First-principles data

reaction Rh(cod)Cp(g) + 35/2 HCHO(g) → Rh(s) + 35/2 CO(g) + 13 CH4(g), cod: 1,5-cyclooctadiene | ωB97M-V with measured sublimation enthalpies (remark: this method missed its lab check) | 298 K reaction enthalpy -12.79 eV
orthorhombic hafnium disilicide (HfSi₂) [Cmcm, No. 63], off-center N on the Si site, the 4c Si site whose nearest neighbor is Si at 2.58 Å | RPBE (remark: not checked against measurements) | defect formation energy relative to the lowest-energy N site at the Hf-rich limit where a native defect becomes spontaneous 0.86 eV | defect formation energy relative to the lowest-energy N site at the Si-rich limit where a native defect becomes spontaneous 1.93 eV | formation energy relative to the most stable N site, at the midpoint of the chemical potential range 0.90 eV
gaseous Ta(CH3O)5, 10 Pa in 100 Pa of N2 | unimolecular rate theory on ωB97M(2)//PBE0-D3(BJ) (remark: the same calculation in ωB97M-V missed its lab check on main-group rates; faster routes may be missing) | log10 k_uni (k_uni in s⁻¹, summed over all one-step decomposition channels) at 100 °C -18.3 | log10 k_uni (k_uni in s⁻¹, summed over all one-step decomposition channels) at 200 °C -10.1 | log10 k_uni (k_uni in s⁻¹, summed over all one-step decomposition channels) at 300 °C -5.1 | log10 k_uni (k_uni in s⁻¹, summed over all one-step decomposition channels) at 400 °C -2.4 | temperature for a total one-step unimolecular decomposition rate of 0.01 s⁻¹ 415 °C
gas-phase dissociative ionization e⁻ + SnMe(OH) → SnMe + OH⁺ + 2 e⁻ | PBE0-D3(BJ)//ωB97X-D3(BJ) (remark: not checked against measurements) | thermochemical threshold at 0 K 16.77 eV
(Sc, Ta) co-doped monoclinic HfO₂ (P21/c) with 12.5% Sc and 12.5% Ta on the cation sites, stress-free, one quasi-random Hf24Sc4Ta4O64 cell | DFT-HSE06 (remark: not checked against measurements) | one third of the trace of the optical dielectric tensor 4.36
gaseous [NiCl2]2 | PBE0-D3(BJ) (remark: a ground state's spin is unsure) | permanent electric dipole moment 0.06 D | HOMO level -8.93 eV | computed HOMO-LUMO energy gap 4.58 eV | zero-point correction 14.9 kJ/mol | absolute entropy at 298 K (standard state) 422 J/(mol K) | ω of the strongest IR band (harmonic) 440 1/cm
a free-standing (001) film of 6 cation layers cut from polar orthorhombic (Pca21) Hf0.5Zr0.5O2, polar axis c, Hf and Zr in alternate planes, 1×2 cell, with 2 × (OH⁻ added on the positive face and H⁺ added on the negative face), doped with 2 Y for Hf and 1 O vacancy per 53 Å² cell, dopants in the outermost cation layer at the polarization's negative face | r2SCAN+rVV10 (remark: this method missed its lab check; the doped film is only metastable with the dopants in the middle; includes a lasting rearrangement of the host with the dopants in the middle) | segregation energy relative to the middle of the film (negative = favorable) -0.427 eV per Y
electron-impact dissociative attachment of InHCl₂ gas forming InHCl and Cl⁻ | CCSD(T)//ωB97X-D3(BJ) (remark: not checked against measurements) | thermochemical threshold at 0 K 0.40 eV
adsorbed Mo cluster of 6 atoms on fluorinated alpha-Al₂O₃ (0001) having 15.3 F/nm² in bridging positions, lowest form found, unreacted with the surface | r2SCAN+rVV10 (remark: this method missed its lab check; rests on an intact structure that is metastable against reacting with the surface) | E_(N−1) + E_1 − E_N (adsorbed clusters and isolated adatom) 4.11 eV
[In(C₂H₂O₂S)(H₂O)₄]⁺(aq), distorted octahedral, singlet, ligand bound by 1 carboxyl O and 1 thiol S; ligand, in any protonation state: thioglycolate | B3LYP-D4/C-PCM with no outer waters | highest harmonic vibrational frequency 3808 1/cm
amorphous Ga-Zn-O with Ga:Zn = 5:1, O atom (neighbours Ga at 1.81 Å (which has 4 O), Ga at 1.84 Å (4 O), Zn at 2.12 Å (5 O); 2.68 Å from the defect) at an O vacancy holding one H (charge +1; as H on metal; the missing O was bonded to 3 Ga; nearest metals Ga at 2.0 Å, Ga at 2.4 Å, Ga at 2.5 Å, Ga at 3.1 Å and Zn at 3.5 Å) | HSE06 on r2SCAN geometries (remark: such values missed their lab check; a learned potential made the glass) | nuclear quadrupole coupling constant C_Q of ¹⁷O 5.33 MHz | quadrupole asymmetry parameter η 0.63
CsCl-type NiAl(110) with 12.1 C/nm² at its interface with another CsCl-type NiAl(110), listed from the bottom up, close-packed rows parallel | r2SCAN + Landauer transport (remark: this method missed its lab check on sharp joins of pure metals; an idealized interface) | area-normalized resistance 1.38 fΩ m² | mean reflection coefficient for electrons 58.7 % | area-normalized Landauer conductance 0.4241 ×10¹⁵ S/m²
an isolated pair of neutral Y and Lu atoms, lowest electronic state found, head-on collision, by centre-of-mass energy | scalar-relativistic r2SCAN (remark: not checked against measurements) | classical turning point at 1 eV 2.136 Å | classical turning point at 3 eV 1.965 Å | classical turning point at 10 eV 1.717 Å | classical turning point at 30 eV 1.457 Å | classical turning point at 100 eV 1.174 Å | classical turning point at 300 eV 0.931 Å
amorphous In-Ga-O with In:Ga = 3:1, O atom (bonded to 1 In and 2 Ga; 2.84 Å from the defect) at an O vacancy (charge 0; the missing O was bonded to 2 In and 1 Ga; nearest metals Ga at 1.6 Å, In at 2.0 Å, In at 2.2 Å, Ga at 3.0 Å and In at 3.5 Å) | HSE06 on r2SCAN geometries (remark: such values missed their lab check; a learned potential made the glass) | nuclear quadrupole coupling constant C_Q of ¹⁷O 6.60 MHz
a Si dangling bond (backed by three Si) with added F near the interface of HfO2 on Si(001), 0.7 Å into the Si from interface 2, the lower (001) face of Si against HfO2 | DFT-HSE06 (remark: one site in one model; shallow levels aren't counted; a lower structure may be missing; the passivant also bonds to other atoms) | stable defect charge state q from VBM to CBM of Si 0.00 e
the reaction Rh(EtCp)(CO)2(g) → Rh(s) + 23/4 C(s) + CO2(g) + 9/4 CH4(g) | optB88-vdW//rev-vdW-DF2 (remark: this method missed its lab check, putting depositions too far uphill) | ΔE_elec of reaction -3.64 eV | free energy change of the reaction at 200 °C, 1 bar of each gas -4.80 eV | free energy change of the reaction at 300 °C, 1 bar of each gas -5.02 eV | free energy change of the reaction at 400 °C, 1 bar of each gas -5.23 eV